Computed values

r2SCAN+rVV10 gives an unsupported 6-cation-layer ZrO$_{2}$ (010) slab cleaved from the monoclinic P21/c phase (with 4 H2O taken up on each face per 27 Å² cell) (remark: not checked against measurements; some molecules are loosely bound and turn easily; sensitive to the arrangement of H; the k-mesh can miss a band edge) a bulk-referenced electron affinity (average of the two surfaces) of 2.72 eV.
r2SCAN+rVV10 predicts that a free-standing (100) film of 6 cation layers cut from body-centred tetragonal (P42/mnm) ZnO (indexed on a 5.5 × 5.5 × 3.3 Å cell, bare) (remark: not checked against measurements; the k-mesh can miss a band edge) has a bulk-referenced electron affinity (average of the two surfaces) of 4.92 eV.
HSE06 on r2SCAN+rVV10 geometries gives a free-standing slab model of the (100) surface of polar orthorhombic Pmn2_1 HfO$_{2}$ containing 8 cation layers (indexed on a 3.4 × 5.1 × 3.8 Å cell, bare) (remark: not checked against measurements; the k-mesh can miss a band edge) a bulk-referenced electron affinity (average of the two surfaces) of 0.98 eV.
one-shot HSE06 on r2SCAN+rVV10 orbitals and geometries gives a freestanding (100)-oriented antipolar Pbca Hf$_{0.5}$Zr$_{0.5}$O$_{2}$ thin film with a thickness of 3 cation layers (indexed on a 10.0 × 5.2 × 5.1 Å cell, Hf and Zr in alternate planes, bare) (remark: not checked against measurements; it may have no barrier to the lower form; only metastable; the k-mesh can miss a band edge) a χ (from bulk CBM, face with higher E$_{vac}$) of 2.99 eV and a bulk-referenced electron affinity (lower-vacuum-level side) of 2.78 eV.